DFT results

compound, case, method, remark, result
O vacancy with 2 added H atoms near the amorphous HfO₂/amorphous In₃GaZn₂O₈ interface, 6.4 Å into the amorphous In3GaZn2O8 from interface 1, HISS, one site in one model; a lower structure may be missing; the passivant doesn't stay bonded at the defect; not checked against measurements, "energy of reaction for passivation, atoms referenced to H₂ molecules, Fermi energy at midgap of a-In₃GaZn₂O₈ (negative = exothermic) -2.89 eV"
oxygen vacancy with incorporated hydrogen near the interface between amorphous Al₂O₃ and the amorphous InGaZnO₄ beneath it, 5.1 Å into the amorphous Al2O3 from interface 2, r2SCAN, one site in one model; includes a wider rearrangement of the stack; a lower structure may be missing; the passivant doesn't stay bonded at the defect; its depth differs with its charge; not checked against measurements, "energy of reaction for passivation, atoms referenced to H₂ molecules, Fermi energy at midgap of a-InGaZnO₄ (negative = exothermic) -1.24 eV"
O vacancy with added 2 H near the interface of SiO2 on the polar faces of 4H-SiC, "0.9 Å into the amorphous SiO2 from interface 1, the Si face, (0001), of 4H-SiC against SiO2", HSE06, one site in one model; not checked against measurements, "passivation reaction energy referenced to H₂ molecules, with the Fermi level at midgap of 4H-SiC (negative = exothermic) -0.10 eV"
O vacancy with 2 added H atoms near the amorphous Al₂O₃/amorphous InGa₃Zn₂O₈ interface, 4.9 Å into the amorphous InGa3Zn2O8 from interface 1, r2SCAN, one site in one model; a lower structure may be missing; the passivant doesn't stay bonded at the defect; a nearby site is lower; a lower state of another sort isn't counted; includes a wider rearrangement of the stack; an unsure charge correction; not checked against measurements, "energy of reaction for passivation, atoms referenced to H₂ molecules, Fermi energy at midgap of a-InGa₃Zn₂O₈ (negative = exothermic) -2.72 eV"
V_Ga–3H near the a-HfO₂/a-InGa₃Zn₂O₈ interface, 3.0 Å into the amorphous InGa3Zn2O8 from interface 1, r2SCAN, one site in one model; includes a wider rearrangement of the stack; not checked against measurements, "energy of reaction for passivation, atoms referenced to H₂ molecules, Fermi energy at midgap of a-InGa₃Zn₂O₈ (negative = exothermic) -5.44 eV"
a Si dangling bond (backed by two N and one O) with added H near the interface of SiO2 on Si3N4, 0.7 Å into the amorphous Si3N4 from interface 2, HSE06, one site in one model; a lower structure may be missing; not checked against measurements, "energy of reaction for passivation, atoms referenced to H₂ molecules, Fermi energy at midgap of a-Si₃N₄ (negative = exothermic) -1.76 eV"
"near-interfacial V_O defect with one H atom added, a-SiO₂ on a-InGaZnO₄, model #2", 3.4 Å into the amorphous InGaZnO4 from interface 2, HISS, one site in one model; includes a wider rearrangement of the stack; a lower structure may be missing; the passivant doesn't stay bonded at the defect; its depth differs with its charge; not checked against measurements, "energy of reaction for passivation, atoms referenced to H₂ molecules, Fermi energy at midgap of a-InGaZnO₄ (negative = exothermic) -2.08 eV"
O vacancy with added H near the interface of HfO2/SiO2 on Si0.75Ge0.25(001) strained to Si, "0.1 Å into the amorphous SiO2 from interface 1, the upper (001) face of Si0.75Ge0.25 against SiO2", r2SCAN, one site in one model; not checked against measurements, "ΔE_rxn for passivation at EF = (EC + EV)/2 of Si₀.₇₅Ge₀.₂₅ (molecular H₂ reservoir, negative = exothermic) 0.74 eV"
oxygen vacancy with incorporated hydrogen near the interface between amorphous Al₂O₃ and the amorphous In₃GaZn₂O₈ beneath it, 1.3 Å into the amorphous Al2O3 from interface 1, HISS, one site in one model; a nearby site is lower; a lower state of another sort isn't counted; a lower structure may be missing; the passivant doesn't stay bonded at the defect; includes a wider rearrangement of the stack; its depth differs with its charge; not checked against measurements, "energy of reaction for passivation, atoms referenced to H₂ molecules, Fermi energy at midgap of a-In₃GaZn₂O₈ (negative = exothermic) -3.01 eV"
an O vacancy with added H near the interface of amorphous HfO2 on amorphous InGaZnO4, 1.0 Å into the amorphous InGaZnO4 from interface 1, HISS, one site in one model; includes a wider rearrangement of the stack; a lower structure may be missing; the passivant doesn't stay bonded at the defect; not checked against measurements, "energy of reaction for passivation, atoms referenced to H₂ molecules, Fermi energy at midgap of a-InGaZnO₄ (negative = exothermic) -2.24 eV"
N dangling bond (backed by three Ga) with added H near the interface of SiO2 on GaN(1-100), 0.9 Å into the GaN from interface 2, HSE06, one site in one model; a lower structure may be missing; not checked against measurements, "ΔE_rxn for passivation at EF = (EC + EV)/2 of GaN (molecular H₂ reservoir, negative = exothermic) -2.59 eV"
Si_In-H complex near the a-HfO₂/a-In₂O₃ interface, 3.1 Å into the amorphous In2O3 from interface 1, r2SCAN, one site in one model; includes a wider rearrangement of the stack; not checked against measurements, "energy of reaction for passivation, atoms referenced to H₂ molecules, Fermi energy at midgap of a-In₂O₃ (negative = exothermic) -1.85 eV"
Si dangling bond (backed by two Si and one O) with added H near the interface of HfO2/nitrided SiO2 on Si(001), "0.4 Å into the Si from interface 4, the lower (001) face of Si against SiO2", HSE06, one site in one model; a lower structure may be missing; this method missed its lab check, "ΔE_pass (molecular H₂ reference, EF at Si midgap, negative if exothermic) -1.38 eV"
near-interface O vacancy with H incorporated in an amorphous Al₂O₃/bixbyite In₂O₃(001) stack, 1.9 Å into the amorphous Al2O3 from interface 1, HSE06, one site in one model; includes a wider rearrangement of the stack; a lower structure may be missing; the passivant doesn't stay bonded at the defect; its depth differs with its charge; not checked against measurements, defect passivation energy for atom exchange with H₂ molecules at a mid-gap Fermi level in bixbyite-type In₂O₃ (negative when exothermic) -2.54 eV
Ge dangling bond (backed by two Si and one Ge) with added H near the interface of SiO2 on relaxed Si0.75Ge0.25(001), 1.4 Å into the Si0.75Ge0.25 from interface 1, HISS, one site in one model; a lower structure may be missing; the same calculation in HSE06 missed its lab check, "ΔE_rxn for passivation at EF = (EC + EV)/2 of Si₀.₇₅Ge₀.₂₅ (molecular H₂ reservoir, negative = exothermic) -0.87 eV"
Si dangling bond (backed by three O) with added H near the interface of SiO2 on Si(001), 3.1 Å into the amorphous SiO2 from interface 1, HSE06, one site in one model; a lower structure may be missing; this method missed its lab check, "ΔE_pass (molecular H₂ reference, EF at Si midgap, negative if exothermic) -2.02 eV"
Si₂N dangling-bond center near the Si(001)–Si₃N₄ interface after H addition, 0.4 Å into the amorphous Si3N4 from interface 1, HSE06, one site in one model; the defect moves or rebonds away from this site; a lower structure may be missing; not checked against measurements, "ΔE_pass (molecular H₂ reference, EF at Si midgap, negative if exothermic) -1.05 eV"
N dangling bond (backed by three Al) with added H near the interface of Al2O3 on Al0.25Ga0.75N(0001), "1.3 Å into the Al0.25Ga0.75N from interface 2, the N face, (000-1), of Al0.25Ga0.75N against Al2O3", HISS, one site in one model; a lower structure may be missing; not checked against measurements, "ΔE_rxn for passivation at EF = (EC + EV)/2 of Al₀.₂₅Ga₀.₇₅N (molecular H₂ reservoir, negative = exothermic) -2.25 eV"